Calculations on Y3AlTe6 [Cmc21] with r2SCAN+rVV10 yield a density of states effective mass for electrons of 0.85 mₑ, a Nc at 300 K of 2e+19 cm⁻³, an energy offset of the second conduction band from the first of 0.09 eV, an effective hole mass of 0.55 mₑ, a density of states effective mass of holes of 1.5 mₑ and an effective density of states in the valence band at 300 K of 4.5e+19 cm⁻³.
Calculations on Nb4WGe3 (niobium tungsten germanide) [I4/mcm] with r2SCAN yield an unscreened plasma energy of the conduction electrons of 3.33 eV, a lowest principal unscreened plasma frequency of 3.08 eV, a lowest plasmon excitation energy of 20.77 eV, a solar absorptance of an opaque sample of 43 %, a fraction of daylight transmitted by a 10-nm-thick film of 19 % and a hyperbolic spectral bandwidth Δ(ħω) of 0.00 eV.
With r2SCAN, we obtain for GdPtCrO6 (gadolinium platinum chromium oxide) [P-31c] a Gd spin moment magnitude (with SOC) of 6.84 Bohr magnetons, a Cr spin moment magnitude (with SOC) of 1.41 Bohr magnetons and a spin contribution to the total magnetic moment with SOC of 8.03 μB per formula unit.
With r2SCAN, we obtain for NiAgSb4 [P21/c] a number of 3d electrons per nickel atom in filled states of 8.9, an EF-referenced center of mass of the occupied Ni 3d partial DOS of -2.41 eV, a number of 4d electrons per silver atom in filled states of 9.7, an EF-referenced center of mass of the occupied Ag 4d partial DOS of -5.53 eV, a number of 5s electrons per antimony atom in filled states of 1.8 and an EF-referenced center of mass of the occupied Sb 5s partial DOS of -9.31 eV.